Simulation summary

Formula & System & Method & d_min(Cl-Ru) [angstrom] & Cl solute Bader net charge [e] & Dilation normal to the GB plane relative to the clean GB [angstrom] \\
\hline
Cl at the (202̄1)[12̄10] symmetric tilt grain boundary in hcp Ru & substitutional (Ru replaced), solute loading 1.39 atoms per nm² & r²SCAN & 2.28 & -0.50 & 0.01 \\